MACE-MPA-0 (machine-learned potential) run on HfSiC2 (P3m1), neutral C-site vacancy (site 4 of 6), 36-site supercell, all Δμ = 0 relative to the elemental phases finished: formation energy = 0.60 eV
HSE06@PBE run on Ge2N2O (Cmc21) finished: calculated smallest direct gap = 4.001 eV
DFT (PBEsol) run on TaTiSi4 (F222), (110) surface, 6.2 Å film finished: average nearest-neighbor distance = 2.447 Å, height difference between the highest and lowest nuclei in the film = 5.556 Å, shortest interatomic distance d_min = 2.379 Å
SevenNet-l3i5 (machine-learned potential) run on galena (PbS), neutral Pb-site vacancy, Pb-rich environment, 32 atoms per supercell finished: formation energy = 1.70 eV
DFT (PBEsol) run on Au3AgIn (P3m1), neutral Au-on-Ag antisite, calculated in a cell of 30 atoms finished: avg. 1NN radial relaxation around the defect (+ outward, − inward) = -0.004 Å, greatest distance moved by any host atom = 0.156 Å
SevenNet-l3i5 (machine-learned potential) run on Sc2Ge2Te5 (P-3m1), I substitutional on Te (next to 6 Ge), 1 out of 20 (remark: doubtful: it includes the strain energy of another functional's geometry) finished: substitutional energy = -0.01 eV
DFT (PBEsol) run on CuBiO3 (R-3c) finished: density of states within about 0.4 eV of the Fermi energy = 0.633 states/eV per atom
DFT (PBE) run on CaNiGeH (P4/nmm), (1 0 0) face, film thickness 3.9 Å (remark: doubtful: it includes the strain energy of another functional's geometry) finished: surface energy per unit area = 0.91 J/m²
DFT (PBEsol) run on LiF, (0 0 1) face, film thickness 22.0 Å finished: CBM depth below vacuum = 0.72 eV; vs lab value: LiF (Fm-3m): electron affinity 1 eV (nanostructure, 15 nm nanocrystalline film on Si(001), not epitaxial, (e)
r2SCAN meta-GGA run on LaNi2Ge2 (I4/mmm) finished: atomic volume = 17.3 Å^3/atom
DFT-LDA run on InGa2AlP4 (Amm2) finished: calculated maximum gap around the Fermi energy = 1.014 eV, calculated HOMO-LUMO energy gap ΔE_HL = 1.014 eV
DFT (PBE) run on HfSn5C6 (P31m) (remark: doubtful: the cell and its end members may not have kept one structure) finished: alloy formation enthalpy from the P63mc parent compounds SnC and HfC = 91.43 meV atom⁻¹
DFT (PBE) run on Zr4C3N (Pm-3m) finished: bulk modulus B = 231 GPa
DFT-LDA run on FeB (Pnma), (0 0 1) face, film thickness 5.9 Å finished: surface energy per unit area = 3.60 J/m²
PET-OMat-S (machine-learned potential) run on CuAg3In3Sn (Pmm2) finished: enthalpy of formation = 0.01 eV per atom
DFT (PBEsol) run on SnGeSSe (Pmc21), (1 1 0) face, film thickness 11.7 Å finished: surface energy per unit area = 0.28 J/m²
DFT (PBEsol) run on Li4GeSiS6 (Cm), neutral S vacancy (site 3 of 4), 36-atom cell, from the pure elements (remark: doubtful: it includes the strain energy of another functional's geometry) finished: formation energy = 2.67 eV
DFT (PBEsol) run on L11 NiCu (R-3m), (11-20) surface, 6.2 Å film (remark: doubtful) finished: net spin moment = 0.17 μ_B/atom
DFT (PBE) run on pyrochlore Cd2Ta2O7, neutral O-site vacancy (4-fold site), 44-site supercell, all Δμ = 0 relative to the elemental phases (remark: doubtful: it includes the strain energy of another functional's geometry) finished: formation energy = 3.43 eV
DFT (PBE) run on Heusler LiAg2In (Fm-3m) finished: density of states within about 0.2 eV of the Fermi energy = 0.288 states/eV per atom, average electron speed at the Fermi level = 12.21 10⁵ m/s
SevenNet-l3i5 (machine-learned potential) run on ordered Mg0.5Zn0.5O (R-3m), neutral O-site vacancy (next to 6 Mg), 32-site supercell, all Δμ = 0 relative to the elemental phases finished: formation energy = 6.61 eV
vdW-DF-C09 run on ZrMo3Se3Te5 (Pm), two-dimensional (2D) nanosheet, number of layers: 1 (remark: doubtful) finished: WF = 5.41 eV
revPBE run on Sb4SeSTe4, sheet (remark: doubtful) finished: CBM depth below vacuum = 4.59 eV
DFT (PBE) run on PtSSe (C2/m), Sb substituting for S, 1 in 12 finished: density of states within about 0.4 eV of the Fermi energy = 0.205 states/eV per atom